With r²SCAN, we obtain for BaGa5Pt2 (space group Immm, orthorhombic) a Ga 4p orbital occupancy per atom of 2.1 and an occupied Ga 4p band centre relative to E_F of -3.61 eV.
Calculations on SSe3Si2Y6 (space group C2/m, monoclinic) with r²SCAN yield an Y 4d orbital occupancy per atom of 2.0, a Si 3p orbital occupancy per atom of 3.2, an occupied Si 3p band centre relative to E_F of -1.93 eV, a Se 4p orbital occupancy per atom of 4.7, an occupied Se 4p band centre relative to E_F of -4.62 eV and a S 3p orbital occupancy per atom of 4.7.
Calculations on orthorhombic samarium orthochromite with r²SCAN+U yield a Sm 5d orbital occupancy per atom of 1.2, a mean energy of the filled samarium 5d states measured from the valence band edge of -3.73 eV, a Cr 3d orbital occupancy per atom of 4.1, a mean energy of the filled chromium 3d states measured from the valence band edge of -2.31 eV, an O 2p orbital occupancy per atom of 5.0 and a mean energy of the filled oxygen 2p states measured from the valence band edge of -3.24 eV.
With r²SCAN+U, we obtain for In2MnO8Os (space group Cmmm, orthorhombic) a Mn 3d orbital occupancy per atom of 4.9, a mean energy of the filled manganese 3d states measured from the valence band edge of -3.46 eV, an In 5s orbital occupancy per atom of 0.5, a mean energy of the filled indium 5s states measured from the valence band edge of -5.88 eV, an In 5p orbital occupancy per atom of 0.7 and a mean energy of the filled indium 5p states measured from the valence band edge of -4.34 eV.
Calculations on Br12Cd5Mn (space group C2/m, monoclinic) with r²SCAN+U+rVV10 yield a Cd 4d orbital occupancy per atom of 10, a mean energy of the filled cadmium 4d states measured from the valence band edge of -7.29 eV, a Mn 3d orbital occupancy per atom of 5.2, a mean energy of the filled manganese 3d states measured from the valence band edge of -3.01 eV, a Br 4p orbital occupancy per atom of 5.6 and a mean energy of the filled bromine 4p states measured from the valence band edge of -1.75 eV.
Calculations on C24H26Cl2N4O12 (space group P2/c) with r²SCAN+rVV10 yield a N 2p orbital occupancy per atom of 3.5, a mean energy of the filled nitrogen 2p states measured from the valence band edge of -6.58 eV, a Cl 3p orbital occupancy per atom of 5.7 and a mean energy of the filled chlorine 3p states measured from the valence band edge of -0.15 eV.
Calculations on CuGe2Hf (space group P4/nmm, tetragonal) with r²SCAN yield a Ge 4p orbital occupancy per atom of 2.9 and an occupied Ge 4p band centre relative to E_F of -3.35 eV.
Calculations on AgBiNiTe3 (space group Pnma, orthorhombic) with r²SCAN+rVV10 yield an Ag 4d orbital occupancy per atom of 9.8, an occupied Ag 4d band centre relative to E_F of -4.95 eV, a Bi 6s orbital occupancy per atom of 1.9, an occupied Bi 6s band centre relative to E_F of -11.17 eV, a Bi 6p orbital occupancy per atom of 2.9 and an occupied Bi 6p band centre relative to E_F of -3.45 eV.